First-principles data

| Formula | Symmetry | Functional | Result |
|---|---|---|---|
| CoGeON | No. 123 | r²SCAN | V_zz(N) -5.33 ×10²¹ V/m²; η_Q(N) 0.02; magnitude of the N quadrupole coupling constant 2.63 MHz; highest-frequency N NQR line 1.99 MHz |
| Rb₂KPuF₆ | No. 14 | r2SCAN+U | V_zz(Rb) -2.91 ×10²¹ V/m²; η_Q(Rb) 0.80; magnitude of the Rb quadrupole coupling constant 9.41 MHz; highest-frequency Rb NQR line 5.18 MHz; V_zz(K) -0.94 ×10²¹ V/m²; η_Q(K) 0.26 |
| La₂Zn₂N₃ | No. 12 | r²SCAN | V_zz(La) -12.7 ×10²¹ V/m²; η_Q(La) 0.32; magnitude of the La quadrupole coupling constant 63.1 MHz; highest-frequency La NQR line 13.4 MHz; V_zz(Zn) 4.62 ×10²¹ V/m²; η_Q(Zn) 0.08 |
| Li₃Np₂TiS₆ | No. 12 | r²SCAN | V_zz(Ti) 4.92 ×10²¹ V/m²; η_Q(Ti) 0.26; magnitude of the Ti quadrupole coupling constant 29.4 MHz; highest-frequency Ti NQR line 6.26 MHz |
| BaMg₉Au₂ | No. 141 | r²SCAN | V_zz(Ba) -2.25 ×10²¹ V/m²; η_Q(Ba) 0.00; magnitude of the Ba quadrupole coupling constant 12.9 MHz; highest-frequency Ba NQR line 6.43 MHz |
| Ni₅AsSe₂ | No. 139 | r2SCAN+rVV10 | V_zz(As) -0.67 ×10²¹ V/m²; η_Q(As) 0.00; magnitude of the As quadrupole coupling constant 5.04 MHz; highest-frequency As NQR line 2.52 MHz; V_zz(Se) -0.73 ×10²¹ V/m²; η_Q(Se) 0.00 |
| ScNi3C | Pm-3m | r²SCAN | V_zz(Sc) 0.00 ×10²¹ V/m²; V_zz(Ni) -1.78 ×10²¹ V/m²; η_Q(Ni) 0.00; magnitude of the Ni quadrupole coupling constant 6.98 MHz; highest-frequency Ni NQR line 3.49 MHz; V_zz(C) 0.00 ×10²¹ V/m² |
| C₁₃H₉Fe₂NO₆S | No. 2 | r2SCAN+rVV10 | V_zz(N) -5.37 ×10²¹ V/m²; η_Q(N) 0.07; magnitude of the N quadrupole coupling constant 2.65 MHz; highest-frequency N NQR line 2.04 MHz; V_zz(S) 14.8 ×10²¹ V/m²; η_Q(S) 0.75 |
| LaAgSn | Pnma | r²SCAN | V_zz(La) 2.25 ×10²¹ V/m²; η_Q(La) 0.27; magnitude of the La quadrupole coupling constant 11.2 MHz; highest-frequency La NQR line 2.38 MHz; V_zz(Ag) 6.46 ×10²¹ V/m²; η_Q(Ag) 0.02 |
| KPb2NpO6 | C2/m | r²SCAN | V_zz(K) -3.54 ×10²¹ V/m²; η_Q(K) 0.38; magnitude of the K quadrupole coupling constant 5.16 MHz; highest-frequency K NQR line 2.64 MHz; V_zz(Pb) 15.5 ×10²¹ V/m²; η_Q(Pb) 0.95 |
| Sr₂Pd₄AgGe₃ | No. 115 | r²SCAN | V_zz(Sr) 1.09 ×10²¹ V/m²; η_Q(Sr) 0.82; magnitude of the Sr quadrupole coupling constant 8.06 MHz; highest-frequency Sr NQR line 1.27 MHz; V_zz(Ag) 4.47 ×10²¹ V/m²; η_Q(Ag) 0.00 |
| Sc2Pd2Zn | Immm | r²SCAN | V_zz(Sc) -1.48 ×10²¹ V/m²; η_Q(Sc) 0.81; magnitude of the Sc quadrupole coupling constant 7.90 MHz; highest-frequency Sc NQR line 1.57 MHz; V_zz(Pd) 14.4 ×10²¹ V/m²; η_Q(Pd) 0.37 |